Q: What does r2SCAN+rVV10 give for Mg and V co-doped wurtzite AlN (16.7% and 8.33% of cation sites, respectively) (stress-free, one Al$_{36}$Mg$_8$V$_4$N$_{48}$ SQS, homogeneous ferroelectric reversal along the path through the layered-hexagonal nonpolar reference)?
A: The mean travel of the anions relative to the cations is 1.168 Å and the effective charge of an anion over its travel is -3.02 e.

Q: What does r2SCAN+rVV10 give for HfO$_2$ with tungsten on 12.5% of its cation sites and charge-compensating vacancies on 6.25% of its cation sites, in the polar orthorhombic Pca2_1 phase (at zero stress, one Hf$_{26}$W$_4$O$_{64}$ SQS realization, spatially uniform switching, roles of polar and spacer layers exchanged)?
A: The mean travel of the anions relative to the cations is 0.480 Å and the effective charge of an anion over its travel is -1.86 e.

Task: estimate the r2SCAN+rVV10 result for Cd-doped polar orthorhombic ZrO$_2$ (Pca2₁) with Cd on 6.25% of cation sites and charge-compensating vacancies on 3.12% of O sites (at zero stress, one Zr$_{30}$Cd$_2$O$_{62}$ SQS realization, spatially uniform switching, roles of polar and spacer layers exchanged).
Answer: mean travel of the anions relative to the cations 0.532 Å and effective charge of an anion over its travel -1.98 e

Q: What does r2SCAN+rVV10 give for Ga/Ta co-substituted Pca2₁ Hf$_{0.5}$Zr$_{0.5}$O$_2$ (Ga on 3.12% of cation sites, Ta on 3.12% of cation sites) (at zero stress, one Hf$_{15}$Zr$_{15}$GaTaO$_{64}$ SQS realization, spatially uniform switching, roles of polar and spacer layers exchanged)?
A: The mean travel of the anions relative to the cations is 0.549 Å and the effective charge of an anion over its travel is -1.96 e.